Calculated properties

When Rb₂Be₃(CN₂)₄ (C2, #5) is calculated with r²SCAN, the ε∞ (r2SCAN) is 2.75.